Relaxed structures from a DFT study of these cases:
- a regular Si-Si bond with added F near the interface of Si4O5N2 on Si(001)
- a regular Si-Si bond near the interface of Si4O5N2 on Si(001)

They can include metastable forms and reference structures, such as a clean host or a free molecule. Learned potentials proposed many of the starting structures, and made any amorphous part.

A periodic cell (FH6N22O54Si154, net moment 1 μB), relaxed in r2SCAN:
237
Lattice="11.5491 0 0 0 11.5491 0 -0.5436 -0.5228 28.8671" pbc="T T T"
O 3.081 11.158 0.092
O 10.861 7.211 0.158
O 0.291 11.398 0.33
Si 4.716 11.415 0.299
Si 4.931 2.201 0.431
Si 10.198 11.404 0.518
Si 9.164 3.766 0.629
Si 2.204 3.507 0.682
Si 4.676 7.408 0.696
O 5.283 5.89 0.897
Si 9.415 7.407 0.987
Si 2.353 7.524 1.052
Si 1.765 11.305 1.076
O 5.66 8.316 1.62
Si 9.578 1.798 1.884
Si 9.501 9.56 1.955
Si 1.845 5.492 2.076
Si 5.496 9.877 2.177
Si 1.914 1.789 2.251
Si 9.344 5.502 2.251
Si 5.519 5.175 2.395
Si 1.795 9.397 2.356
Si 5.635 2.771 2.494
Si 11.411 1.877 3.428
Si 7.663 1.958 3.4
Si 11.403 5.568 3.426
Si 7.562 9.776 3.368
Si 11.316 9.466 3.502
Si 7.465 5.718 3.591
Si 3.751 1.97 3.687
Si 3.607 5.636 3.658
Si 3.693 9.649 3.673
Si 11.381 -0.079 4.779
Si 7.57 0.053 4.817
Si 11.351 7.526 4.817
Si 7.508 7.762 4.759
Si 11.392 3.736 4.889
Si 7.594 3.792 4.931
Si 3.698 7.641 4.906
Si 3.725 0.012 4.975
Si 3.624 3.807 5.099
Si 5.675 -0.056 6.241
Si 1.727 -0.033 6.201
Si 9.486 -0.029 6.185
Si 1.727 7.619 6.205
Si 5.642 7.637 6.219
Si 9.424 7.625 6.173
Si 5.647 3.748 6.293
Si 9.494 3.788 6.291
Si 1.686 3.773 6.358
Si 1.73 9.57 7.529
Si 9.463 9.569 7.532
Si 1.723 1.818 7.639
Si 5.631 1.821 7.631
Si 9.48 1.837 7.617
Si 1.728 5.737 7.639
Si 5.648 5.709 7.599
Si 9.45 5.736 7.607
Si 5.627 9.555 7.582
Si 3.68 1.8 8.946
Si -0.168 9.576 8.916
Si 3.654 9.555 8.889
Si 7.553 9.55 8.93
Si -0.169 1.813 9.003
Si 7.547 1.804 8.971
Si 3.696 5.702 8.953
Si 7.542 5.695 8.983
Si 11.362 5.736 8.997
Si 3.662 -0.119 10.309
Si 7.532 -0.112 10.348
Si 3.686 3.729 10.277
Si 7.527 3.733 10.293
Si -0.164 3.754 10.311
Si 7.54 7.645 10.306
Si -0.161 7.686 10.312
Si 3.663 7.662 10.282
Si -0.163 -0.11 10.36
Si 5.601 3.727 11.643
Si 9.445 3.688 11.63
Si 5.589 7.71 11.63
Si 1.777 -0.13 11.72
Si 5.569 -0.122 11.682
Si 9.46 -0.115 11.712
Si 1.777 3.704 11.655
Si 1.757 7.62 11.687
Si 9.468 7.668 11.653
Si 9.488 5.66 12.848
Si 5.54 5.737 12.859
Si 5.565 1.796 13.029
Si 1.761 5.632 12.977
Si 1.752 1.797 13.077
Si 9.447 1.804 13.07
Si 1.812 9.507 13.114
Si 9.449 9.537 13.105
Si 5.618 9.563 13.134
Si 7.52 5.806 14.049
Si -0.21 5.467 14.255
Si 3.699 5.704 14.324
Si 7.482 1.751 14.391
Si -0.15 9.451 14.42
Si -0.18 1.734 14.45
Si 3.679 1.841 14.451
Si 7.557 9.652 14.535
Si 3.718 9.485 14.551
Si 7.327 3.885 15.288
Si -0.125 7.388 15.534
Si 7.525 7.572 15.603
Si -0.193 -0.21 15.825
Si 3.731 -0.076 15.827
Si -0.261 3.634 15.836
Si 3.616 3.831 15.757
Si 3.732 7.496 15.894
Si 7.622 0.006 16.064
Si 9.07 3.867 16.741
Si 5.628 4.455 16.813
Si 9.486 7.095 16.773
Si 1.678 6.886 16.935
Si 1.742 0.185 17.035
Si 5.776 6.807 16.953
H 1.729 1.683 17.068
Si 1.701 4.381 17.069
Si 5.581 -0.039 17.305
N 9.297 5.435 17.398
Si 9.67 -0.033 17.494
O 8.311 2.768 17.776
O 1.345 7.834 18.242
O 5.367 10.105 18.197
N 5.654 1.345 18.42
O 6.053 3.952 18.358
N 9.772 7.63 18.414
O 1.975 3.7 18.547
O 6.277 6.965 18.511
O 9.453 10.23 18.465
O 10.227 1.116 18.559
Si 6.913 2.593 18.608
Si 9.711 5.999 18.937
Si 1.839 -0.07 19.364
O 11.143 5.434 19.449
Si 9.371 8.924 19.419
O 3.407 8.651 19.541
Si 4.422 9.923 19.532
N 3.559 -0.118 19.595
Si 1.8 8.357 19.695
Si 4.542 1.307 19.774
Si 7.14 7.026 19.884
N 1.042 1.469 19.959
Si 1.92 3.02 20.023
N 7.789 8.634 20.016
Si 10.867 1.305 20.058
O 7.425 2.277 20.103
N 8.489 5.883 20.102
N 1.184 9.974 20.062
N 3.482 2.503 20.555
O 1.353 7.083 20.689
O 7.554 -0.344 20.821
Si 0.446 5.675 20.818
O 10.358 8.998 20.756
O 5.394 9.681 20.799
O 10.601 -0.032 20.918
O 10.161 2.474 20.938
H 6.145 6.783 20.928
O 1.327 4.271 20.97
Si 6.995 9.706 21.07
Si 7.05 1.15 21.232
Si -0.117 10.16 21.176
N 5.368 1.136 21.326
Si 9.009 5.592 21.71
H 2.897 0.477 22.048
Si 3.87 1.573 22.044
N 10.742 5.803 22.024
O 8.608 4.11 22.218
Si 9.248 2.633 22.295
O 7.99 1.61 22.464
O 8.105 6.662 22.515
O 7.259 9.211 22.602
O 0.499 10.295 22.674
O 5.615 7.309 23.311
Si 7.197 7.74 23.284
O 3.918 1.991 23.618
O 10.151 2.407 23.613
Si 10.935 6.027 23.727
H 1.099 4.447 23.768
O 10.815 7.603 24.122
Si 0.972 10.803 24.161
O 2.486 -0.161 24.318
H 7.079 4.28 24.348
N 0.799 5.246 24.312
O 3.168 7.963 24.253
O 9.592 5.423 24.432
O 0.036 0.48 24.634
Si 4.65 7.383 24.605
Si 3.566 0.934 24.844
N 7.835 7.687 24.873
Si 10.45 1.576 24.97
N 6.984 5.033 25.012
N 0.852 9.39 25.113
O 4.905 0.145 25.293
O 4.484 5.924 25.344
Si 8.342 6.029 25.27
Si 10.891 8.651 25.366
Si 2.142 8.344 25.476
O 9.772 9.805 25.466
O 9.171 0.785 25.559
N 5.343 8.455 25.749
Si 1.287 5.375 25.965
Si 7.016 8.709 25.983
N 7.236 10.415 25.96
O 3.05 1.822 26.091
O 10.96 2.633 26.074
Si 5.671 5.09 26.099
O 1.717 6.921 26.123
Si 8.85 10.904 26.236
F 7.683 2.923 26.346
O 2.444 4.333 26.444
Si 5.855 -0.285 26.547
O 2.918 9.147 26.62
N 5.123 3.555 26.725
O 10.868 7.839 26.759
N 8.823 6.089 26.904
Si 3.428 3.149 26.975
N -0.072 5.143 27.018
Si 4.408 8.839 27.122
O 6.373 1.052 27.301
Si 6.492 2.664 27.364
Si 11.007 3.532 27.414
O 6.259 5.887 27.403
Si 10.412 6.429 27.421
O 7.363 8.274 27.517
N 5.001 10.324 27.739
O 9.119 10.962 27.846
Si 7.575 6.699 27.921
O 4.316 7.563 28.104
O 9.632 3.536 28.255
O 0.532 2.837 28.391
H 1.293 7.185 28.548
N 3.152 2.759 28.653
O 7.119 3.154 28.796

A periodic cell (FH6N22O54Si154, net moment 1 μB), relaxed in r2SCAN:
237
Lattice="11.5491 0 0 0 11.5491 0 -0.5436 -0.5228 28.8671" pbc="T T T"
O 10.905 7.252 0.143
O 3.125 11.385 0.101
O 0.32 11.355 0.327
Si 4.755 11.405 0.301
Si 10.229 11.416 0.537
Si 9.248 3.79 0.595
Si 2.271 3.674 0.685
Si 4.591 8.19 0.731
Si 9.462 7.442 0.981
Si 5.113 3.592 1.083
Si 2.319 7.727 1.051
O 5.049 9.836 1.13
Si 1.785 11.435 1.089
O 5.647 7.163 1.407
Si 9.569 1.782 1.862
Si 1.886 5.628 2.047
Si 9.545 9.553 1.986
Si 5.516 1.306 2.095
Si 1.878 1.9 2.218
Si 9.392 5.513 2.218
Si 5.569 5.663 2.191
Si 1.837 9.534 2.426
Si 5.567 10.315 2.778
Si 7.593 1.675 3.281
Si 11.394 1.878 3.413
Si 11.44 5.598 3.407
Si 7.636 9.497 3.448
Si 7.485 5.566 3.548
Si 11.344 9.487 3.54
Si 3.74 1.722 3.597
Si 3.686 5.632 3.576
Si 3.668 9.521 3.873
Si 11.367 -0.071 4.808
Si 7.536 3.584 4.778
Si 11.413 3.731 4.848
Si 7.554 7.548 4.823
Si 11.37 7.517 4.83
Si 7.602 11.415 4.824
Si 3.743 3.687 4.888
Si 3.674 7.502 5.005
Si 3.628 -0.078 5.093
Si 9.484 -0.101 6.22
Si 1.783 3.699 6.225
Si 5.664 3.666 6.23
Si 9.459 3.697 6.18
Si 5.657 7.549 6.25
Si 9.458 7.533 6.212
Si 5.667 11.42 6.232
Si 1.659 -0.086 6.292
Si 1.706 7.544 6.264
Si 1.728 1.812 7.631
Si 5.639 1.762 7.605
Si 9.476 1.798 7.595
Si 1.749 5.618 7.612
Si 5.661 5.61 7.587
Si 9.451 5.615 7.579
Si 1.706 9.501 7.576
Si 5.631 9.491 7.585
Si 9.472 9.493 7.552
Si 3.69 1.757 8.931
Si 3.707 5.63 8.941
Si 3.657 9.502 8.893
Si 7.554 9.5 8.935
Si 7.549 1.768 8.957
Si 11.378 1.791 8.988
Si 7.552 5.627 8.972
Si 11.371 5.616 8.97
Si 11.369 9.501 8.952
Si 3.666 -0.16 10.299
Si -0.162 -0.146 10.346
Si 7.537 -0.149 10.338
Si -0.17 3.692 10.336
Si 3.692 3.674 10.28
Si 7.53 3.683 10.298
Si -0.16 7.587 10.297
Si 3.668 7.599 10.271
Si 7.544 7.586 10.296
Si 9.437 3.644 11.645
Si 5.604 3.688 11.646
Si 9.472 7.609 11.646
Si 5.593 7.665 11.622
Si 1.777 -0.163 11.71
Si 5.573 -0.152 11.674
Si 9.463 -0.143 11.705
Si 1.782 3.655 11.659
Si 1.759 7.562 11.675
Si 9.481 5.618 12.858
Si 5.541 5.7 12.859
Si 5.568 1.762 13.031
Si 1.762 5.588 12.977
Si 1.755 1.758 13.082
Si 9.444 1.765 13.081
Si 1.812 9.468 13.095
Si 5.622 9.53 13.121
Si 9.455 9.5 13.088
Si 7.517 5.778 14.056
Si -0.211 5.439 14.257
Si 3.699 5.676 14.321
Si 7.48 1.727 14.399
Si -0.147 9.426 14.41
Si -0.18 1.711 14.455
Si 3.681 1.816 14.452
Si 3.72 9.464 14.539
Si 7.56 9.631 14.525
Si 7.322 3.861 15.297
Si -0.125 7.367 15.528
Si 7.525 7.555 15.598
Si -0.185 -0.233 15.823
Si 3.74 -0.097 15.827
Si -0.267 3.614 15.843
Si 3.612 3.81 15.759
Si 3.733 7.478 15.881
Si 7.622 -0.012 16.071
Si 9.063 3.858 16.753
Si 5.62 4.448 16.813
Si 9.486 7.088 16.771
Si 5.774 6.801 16.949
Si 1.682 6.876 16.927
Si 1.749 0.182 17.029
H 1.735 1.68 17.043
Si 1.697 4.373 17.065
Si 5.582 -0.04 17.321
N 9.286 5.431 17.404
Si 9.678 -0.034 17.49
O 8.301 2.768 17.797
O 1.359 7.835 18.229
O 5.357 10.108 18.213
N 5.652 1.342 18.445
O 6.036 3.957 18.362
N 9.772 7.633 18.413
O 6.269 6.979 18.509
O 9.475 10.235 18.47
O 10.228 1.125 18.551
Si 6.899 2.604 18.623
O 1.968 3.708 18.551
Si 9.699 6.004 18.939
Si 1.837 -0.056 19.359
Si 9.382 8.931 19.421
O 11.129 5.435 19.451
Si 4.415 9.934 19.55
N 3.553 -0.107 19.62
O 3.404 8.66 19.56
Si 1.796 8.367 19.684
Si 4.535 1.316 19.8
Si 7.132 7.056 19.88
N 1.034 1.481 19.96
Si 1.909 3.033 20.026
N 7.791 8.662 20.007
N 1.173 9.984 20.036
Si 10.857 1.318 20.054
O 7.399 2.326 20.129
N 8.476 5.911 20.107
N 3.472 2.524 20.563
O 1.344 7.096 20.68
O 7.54 -0.296 20.797
Si 0.436 5.691 20.813
O 10.365 9.011 20.764
O 5.398 9.7 20.811
O 10.589 -0.019 20.913
O 10.148 2.489 20.934
H 6.143 6.823 20.931
O 1.316 4.286 20.974
Si 7.003 9.747 21.054
Si 7.036 1.187 21.248
Si -0.109 10.184 21.167
N 5.354 1.169 21.363
Si 9.001 5.631 21.712
N 10.733 5.843 22.018
H 2.897 0.519 22.089
Si 3.854 1.629 22.069
O 8.599 4.149 22.221
Si 9.238 2.67 22.291
O 7.989 1.638 22.475
O 8.114 6.709 22.529
O 7.296 9.278 22.589
O 0.56 10.365 22.641
O 5.636 7.387 23.289
Si 7.22 7.813 23.277
O 3.861 2.11 23.631
O 10.137 2.478 23.614
H 1.155 4.596 23.728
Si 10.936 6.113 23.709
O 10.793 7.697 24.076
Si 0.996 10.883 24.137
O 3.178 8.061 24.218
N 0.82 5.37 24.287
O 2.494 -0.055 24.382
H 7.072 4.394 24.376
O 9.609 5.51 24.448
O 0.034 0.545 24.573
Si 4.668 7.508 24.574
Si 3.567 1.065 24.883
N 7.846 7.793 24.873
Si 10.488 1.657 24.96
N 7 5.149 25.042
N 0.842 9.464 25.073
O 4.957 0.311 25.251
Si 8.363 6.136 25.277
Si 10.884 8.727 25.334
O 4.512 6.08 25.367
Si 2.142 8.439 25.434
O 9.768 9.881 25.46
O 9.241 0.879 25.63
N 5.362 8.635 25.67
Si 1.326 5.478 25.935
O -0.484 2.716 26.027
Si 7.035 8.847 25.966
N 7.254 10.566 25.982
Si 5.688 5.238 26.122
O 1.758 7.025 26.122
O 3.114 1.922 26.186
F 7.687 2.916 26.197
Si 8.887 10.991 26.261
O 2.494 4.43 26.354
Si 5.872 -0.101 26.535
O 2.908 9.315 26.536
N 5.17 3.693 26.721
O 10.88 7.896 26.718
N 8.833 6.178 26.913
Si 3.481 3.301 27.005
N -0.025 5.22 26.997
Si 4.409 9.048 27.005
Si 6.551 2.797 27.292
O 6.246 1.221 27.395
Si -0.433 3.587 27.384
O 6.256 6.01 27.45
Si 10.438 6.49 27.402
O 7.366 8.386 27.498
N 4.975 10.515 27.676
Si 7.593 6.816 27.93
O 9.145 10.983 27.867
O 4.351 7.799 28.027
O 9.757 3.522 28.243
O 0.695 2.907 28.31
H 1.279 7.403 28.541
N 3.268 3.173 28.723
O 7.241 3.28 28.684

A periodic cell (FH6N22O54Si154, charge -1), relaxed in r2SCAN:
237
Lattice="11.5491 0 0 0 11.5491 0 -0.5436 -0.5228 28.8671" pbc="T T T"
O 7.645 3.692 0.144
O 10.843 7.234 0.138
O 3.115 11.218 0.103
Si 5.072 2.313 0.259
O 0.312 11.401 0.324
Si 4.757 11.502 0.275
Si 10.216 11.405 0.499
Si 2.201 3.494 0.674
Si 9.179 3.784 0.673
Si 4.687 7.418 0.693
O 5.295 5.903 0.904
Si 9.401 7.403 0.978
Si 2.363 7.52 1.056
Si 1.788 11.325 1.071
O 5.664 8.337 1.614
Si 9.602 1.798 1.886
Si 9.505 9.562 1.942
Si 1.859 5.487 2.079
Si 5.509 9.909 2.153
Si 1.911 1.795 2.262
Si 9.383 5.518 2.277
Si 1.815 9.407 2.343
Si 5.614 2.742 2.434
Si 5.534 5.156 2.384
Si 11.416 1.871 3.437
Si 7.652 1.962 3.372
Si 11.431 5.585 3.444
Si 7.567 9.782 3.36
Si 11.329 9.471 3.486
Si 7.478 5.718 3.585
Si 3.762 1.972 3.676
Si 3.627 5.636 3.653
Si 3.713 9.658 3.662
Si 11.39 -0.082 4.781
Si 7.575 0.063 4.803
Si 11.369 7.542 4.82
Si 7.516 7.764 4.75
Si 11.4 3.74 4.889
Si 7.599 3.787 4.915
Si 3.711 7.647 4.896
Si 3.729 0.019 4.969
Si 3.634 3.804 5.091
Si 5.682 -0.052 6.232
Si 1.736 -0.034 6.2
Si 9.488 -0.027 6.177
Si 1.745 7.629 6.204
Si 5.651 7.643 6.213
Si 9.433 7.631 6.165
Si 5.657 3.75 6.283
Si 9.496 3.791 6.281
Si 1.697 3.776 6.354
Si 1.741 9.574 7.532
Si 9.467 9.573 7.526
Si 1.731 1.821 7.635
Si 5.639 1.825 7.624
Si 9.487 1.841 7.61
Si 1.737 5.741 7.633
Si 5.656 5.712 7.59
Si 9.456 5.739 7.598
Si 5.634 9.56 7.575
Si 3.689 1.803 8.941
Si 3.704 5.705 8.946
Si -0.163 9.579 8.91
Si 3.664 9.56 8.888
Si 7.559 9.553 8.926
Si -0.162 1.816 8.997
Si 7.555 1.807 8.965
Si 7.549 5.699 8.975
Si 11.369 5.739 8.989
Si 3.67 -0.114 10.306
Si 7.539 -0.108 10.344
Si 3.692 3.732 10.272
Si 7.534 3.736 10.287
Si -0.158 3.758 10.304
Si 7.545 7.648 10.301
Si -0.156 7.689 10.306
Si 3.671 7.664 10.278
Si -0.157 -0.107 10.355
Si 1.782 3.706 11.649
Si 5.607 3.73 11.638
Si 9.451 3.69 11.624
Si 5.595 7.712 11.626
Si 9.474 7.67 11.649
Si 1.783 -0.127 11.715
Si 5.576 -0.119 11.679
Si 9.466 -0.113 11.707
Si 1.762 7.622 11.681
Si 9.493 5.661 12.844
Si 5.545 5.739 12.854
Si 5.571 1.799 13.026
Si 1.765 5.634 12.971
Si 1.757 1.8 13.073
Si 9.452 1.806 13.066
Si 1.817 9.509 13.108
Si 9.454 9.539 13.101
Si 5.623 9.565 13.13
Si 7.526 5.806 14.044
Si -0.206 5.468 14.251
Si 3.703 5.705 14.319
Si -0.175 1.735 14.447
Si 3.683 1.843 14.447
Si 7.488 1.752 14.387
Si -0.145 9.452 14.415
Si 3.722 9.487 14.546
Si 7.561 9.654 14.531
Si 7.331 3.884 15.283
Si -0.12 7.389 15.53
Si 7.53 7.573 15.597
Si -0.189 -0.21 15.822
Si 3.733 -0.075 15.824
Si -0.256 3.634 15.833
Si 3.619 3.833 15.754
Si 3.735 7.497 15.889
Si 7.624 0.007 16.062
Si 9.073 3.866 16.737
Si 5.633 4.454 16.81
Si 9.49 7.095 16.769
Si 5.78 6.806 16.945
Si 1.682 6.887 16.933
Si 1.744 0.182 17.034
H 1.731 1.679 17.066
Si 1.706 4.38 17.07
Si 5.581 -0.038 17.304
N 9.301 5.436 17.388
Si 9.672 -0.035 17.491
O 8.312 2.768 17.771
O 1.346 7.838 18.236
O 5.367 10.103 18.19
N 5.653 1.346 18.417
O 6.057 3.951 18.354
N 9.774 7.629 18.41
O 1.982 3.694 18.544
O 6.28 6.968 18.5
O 9.455 10.227 18.46
O 10.231 1.116 18.551
Si 6.915 2.59 18.607
Si 9.71 5.996 18.931
Si 1.842 -0.074 19.366
O 11.145 5.432 19.436
Si 9.371 8.922 19.418
O 3.407 8.65 19.533
Si 4.424 9.921 19.528
N 3.563 -0.12 19.588
Si 1.801 8.355 19.692
Si 4.543 1.306 19.777
Si 7.139 7.022 19.879
N 1.045 1.465 19.954
Si 1.923 3.017 20.024
N 7.79 8.631 20.01
Si 10.869 1.302 20.053
O 7.432 2.265 20.096
N 8.482 5.874 20.086
N 1.186 9.971 20.062
N 3.483 2.499 20.557
O 1.352 7.079 20.68
O 7.554 -0.352 20.82
Si 0.438 5.673 20.814
O 10.362 8.996 20.75
O 5.396 9.677 20.792
O 10.598 -0.038 20.902
O 10.169 2.469 20.936
H 6.134 6.779 20.911
O 1.322 4.268 20.962
Si 6.996 9.697 21.074
Si 7.055 1.144 21.233
Si -0.116 10.16 21.18
N 5.373 1.136 21.323
Si 8.998 5.589 21.701
H 2.909 0.463 22.036
N 10.73 5.81 22.007
Si 3.874 1.566 22.052
O 8.61 4.102 22.195
Si 9.255 2.631 22.295
O 8.002 1.602 22.457
O 8.09 6.671 22.479
O 7.256 9.199 22.6
O 0.495 10.31 22.672
O 5.588 7.318 23.293
Si 7.173 7.721 23.279
O 3.916 1.983 23.618
O 10.155 2.411 23.613
Si 10.914 6.044 23.713
H 1.05 4.447 23.781
O 10.794 7.622 24.09
Si 0.973 10.812 24.169
O 2.492 -0.166 24.309
N 0.779 5.275 24.294
O 3.157 7.954 24.26
O 9.576 5.426 24.41
O 0.038 0.492 24.639
H 7.227 4.054 24.644
Si 4.641 7.37 24.609
Si 3.559 0.939 24.863
N 7.798 7.642 24.866
Si 10.443 1.58 24.98
N 6.972 4.98 24.959
N 0.846 9.391 25.105
O 4.902 0.171 25.323
O 4.505 5.912 25.329
Si 8.309 5.991 25.26
Si 10.876 8.662 25.344
O 9.769 9.822 25.424
O 9.154 0.792 25.547
Si 2.136 8.349 25.481
N 5.325 8.452 25.745
N 7.241 10.37 25.923
Si 1.249 5.391 25.955
Si 7 8.679 25.98
O 2.975 1.826 26.072
O 10.936 2.641 26.085
Si 5.667 5.022 26.087
O 1.69 6.933 26.126
Si 8.834 10.903 26.218
O 2.376 4.33 26.407
Si 5.903 -0.277 26.545
O 2.908 9.157 26.625
F 7.482 3.094 26.654
N 5.035 3.555 26.711
O 10.834 7.842 26.73
N 8.804 6.072 26.891
Si 3.372 3.163 26.954
N -0.101 5.152 27.01
Si 4.406 8.857 27.122
O 6.595 0.991 27.225
Si 10.981 3.545 27.427
O 6.235 5.859 27.39
Si 10.382 6.435 27.403
O 7.347 8.242 27.514
Si 6.264 2.577 27.645
N 5.018 10.332 27.73
O 9.148 10.928 27.822
Si 7.548 6.659 27.91
O 4.309 7.576 28.103
O 9.616 3.565 28.276
O 0.499 2.849 28.41
N 3.113 2.766 28.636
H 1.29 7.173 28.556

A periodic cell (FH6N22O54Si154, net moment 1 μB), relaxed in r2SCAN:
237
Lattice="11.5491 0 0 0 11.5491 0 -0.5436 -0.5228 28.8671" pbc="T T T"
O 3.082 11.16 0.09
O 10.862 7.212 0.155
O 0.292 11.399 0.328
Si 4.717 11.416 0.297
Si 4.933 2.202 0.427
Si 10.199 11.404 0.516
Si 9.165 3.766 0.626
Si 2.204 3.507 0.681
Si 4.676 7.409 0.694
O 5.284 5.891 0.895
Si 9.416 7.408 0.985
Si 2.353 7.524 1.05
Si 1.766 11.307 1.074
O 5.661 8.317 1.617
Si 9.579 1.798 1.881
Si 9.502 9.561 1.953
Si 1.845 5.493 2.074
Si 1.913 1.79 2.249
Si 9.345 5.503 2.248
Si 5.496 9.878 2.174
Si 5.519 5.176 2.393
Si 1.796 9.398 2.353
Si 5.636 2.772 2.492
Si 11.41 1.878 3.426
Si 7.663 1.959 3.398
Si 11.403 5.569 3.424
Si 7.562 9.777 3.366
Si 11.317 9.467 3.499
Si 7.465 5.719 3.589
Si 3.751 1.971 3.684
Si 3.607 5.637 3.656
Si 3.694 9.65 3.67
Si 11.382 -0.078 4.777
Si 7.57 0.054 4.814
Si 11.351 7.527 4.814
Si 7.508 7.763 4.756
Si 11.392 3.737 4.887
Si 7.594 3.793 4.929
Si 3.698 7.643 4.904
Si 3.725 0.014 4.973
Si 3.624 3.808 5.096
Si 5.675 -0.055 6.239
Si 1.728 -0.031 6.199
Si 9.486 -0.028 6.183
Si 1.727 7.62 6.203
Si 5.642 7.639 6.217
Si 9.424 7.626 6.171
Si 5.647 3.749 6.291
Si 9.494 3.79 6.288
Si 1.686 3.775 6.356
Si 1.73 9.571 7.527
Si 9.463 9.57 7.529
Si 1.723 1.819 7.637
Si 5.631 1.823 7.629
Si 9.48 1.839 7.615
Si 1.728 5.738 7.637
Si 5.648 5.711 7.597
Si 9.45 5.738 7.605
Si 5.627 9.556 7.579
Si 3.68 1.802 8.944
Si -0.168 9.578 8.913
Si 3.654 9.557 8.886
Si 7.553 9.551 8.928
Si -0.169 1.815 9.001
Si 7.547 1.806 8.969
Si 3.696 5.703 8.951
Si 7.541 5.696 8.981
Si 11.362 5.737 8.995
Si 3.663 -0.118 10.306
Si 7.533 -0.11 10.346
Si 3.686 3.731 10.275
Si 7.528 3.734 10.291
Si -0.164 3.756 10.309
Si 7.54 7.646 10.303
Si -0.161 7.687 10.31
Si 3.663 7.663 10.28
Si -0.163 -0.108 10.358
Si 5.601 3.728 11.641
Si 9.444 3.689 11.628
Si 5.589 7.712 11.628
Si 1.777 -0.129 11.717
Si 5.569 -0.121 11.68
Si 9.46 -0.114 11.71
Si 1.777 3.705 11.653
Si 1.757 7.621 11.684
Si 9.468 7.669 11.651
Si 9.488 5.661 12.846
Si 5.54 5.738 12.857
Si 5.566 1.797 13.027
Si 1.761 5.633 12.974
Si 1.753 1.798 13.075
Si 9.447 1.805 13.068
Si 1.812 9.508 13.112
Si 9.449 9.538 13.103
Si 5.618 9.564 13.132
Si 7.52 5.807 14.047
Si -0.21 5.468 14.253
Si 3.699 5.705 14.321
Si -0.18 1.735 14.448
Si 3.679 1.842 14.449
Si 7.483 1.752 14.389
Si -0.15 9.452 14.417
Si 3.718 9.486 14.549
Si 7.557 9.652 14.533
Si 7.327 3.885 15.286
Si -0.124 7.389 15.532
Si 7.525 7.572 15.601
Si -0.192 -0.209 15.823
Si 3.732 -0.075 15.825
Si -0.26 3.635 15.834
Si 3.616 3.832 15.755
Si 3.733 7.497 15.892
Si 7.622 0.007 16.063
Si 9.07 3.867 16.739
Si 5.628 4.455 16.812
Si 9.486 7.094 16.771
Si 1.679 6.887 16.933
Si 1.742 0.186 17.032
Si 5.777 6.807 16.951
H 1.728 1.683 17.064
Si 1.702 4.382 17.067
Si 5.581 -0.039 17.304
N 9.297 5.435 17.395
Si 9.67 -0.033 17.492
O 8.311 2.768 17.774
O 1.346 7.833 18.24
O 5.367 10.105 18.195
N 5.655 1.345 18.419
O 6.053 3.952 18.356
N 9.773 7.629 18.412
O 1.975 3.7 18.545
O 6.277 6.965 18.509
O 9.454 10.229 18.463
O 10.227 1.116 18.558
Si 6.913 2.593 18.607
Si 9.712 5.998 18.934
Si 1.84 -0.07 19.362
O 11.143 5.434 19.446
Si 9.371 8.924 19.417
O 3.408 8.651 19.54
Si 4.422 9.923 19.53
N 3.56 -0.118 19.593
Si 1.801 8.357 19.692
Si 4.542 1.307 19.773
Si 7.14 7.026 19.882
N 1.043 1.469 19.957
Si 1.92 3.02 20.021
N 7.79 8.634 20.014
Si 10.867 1.304 20.057
O 7.425 2.276 20.102
N 8.489 5.883 20.099
N 1.184 9.973 20.059
N 3.482 2.503 20.554
O 1.353 7.083 20.687
O 7.555 -0.344 20.819
Si 0.446 5.675 20.816
O 10.359 8.998 20.753
O 5.395 9.681 20.797
O 10.602 -0.032 20.917
O 10.162 2.473 20.938
H 6.146 6.784 20.926
O 1.327 4.271 20.968
Si 6.996 9.706 21.068
Si 7.05 1.15 21.231
Si -0.116 10.159 21.174
N 5.368 1.136 21.325
Si 9.009 5.592 21.707
H 2.897 0.476 22.046
Si 3.869 1.572 22.042
N 10.742 5.803 22.022
O 8.607 4.11 22.216
Si 9.248 2.633 22.294
O 7.99 1.61 22.463
O 8.105 6.662 22.513
O 7.26 9.211 22.6
O 0.502 10.292 22.671
O 5.615 7.309 23.309
Si 7.197 7.74 23.282
O 3.918 1.991 23.616
O 10.148 2.41 23.614
Si 10.935 6.027 23.724
H 1.104 4.452 23.763
O 10.814 7.604 24.118
Si 0.972 10.802 24.158
O 2.486 -0.16 24.316
H 7.081 4.277 24.349
N 0.8 5.248 24.309
O 3.168 7.963 24.252
O 9.593 5.423 24.431
O 0.034 0.478 24.627
Si 4.65 7.383 24.603
Si 3.566 0.934 24.842
N 7.835 7.687 24.871
Si 10.451 1.576 24.968
N 6.984 5.033 25.01
N 0.852 9.389 25.11
O 4.905 0.145 25.29
O 4.484 5.924 25.343
Si 8.342 6.029 25.268
Si 10.89 8.651 25.363
Si 2.142 8.344 25.474
O 9.772 9.805 25.463
O 9.172 0.786 25.56
N 5.343 8.456 25.747
Si 1.287 5.375 25.963
Si 7.016 8.708 25.98
N 7.237 10.415 25.957
O 3.051 1.822 26.089
O 10.966 2.63 26.073
Si 5.671 5.09 26.097
O 1.718 6.921 26.123
Si 8.851 10.904 26.234
F 7.681 2.926 26.344
O 2.444 4.333 26.442
Si 5.856 -0.285 26.544
O 2.918 9.148 26.618
N 5.123 3.555 26.723
O 10.868 7.838 26.755
N 8.823 6.089 26.903
Si 3.428 3.149 26.973
N -0.072 5.142 27.015
Si 4.408 8.84 27.119
O 6.374 1.052 27.298
Si 6.492 2.664 27.362
Si 11.007 3.531 27.412
O 6.259 5.887 27.401
Si 10.412 6.428 27.418
O 7.364 8.274 27.515
N 5.001 10.324 27.737
O 9.119 10.96 27.844
Si 7.576 6.699 27.919
O 4.315 7.563 28.102
O 9.631 3.534 28.25
O 0.532 2.839 28.391
H 1.294 7.184 28.545
N 3.152 2.76 28.651
O 7.119 3.154 28.795
